Al3PAs2 [Imm2]; r2SCAN; harmonic average of the effective mass of holes over crystal directions 0.301 m_0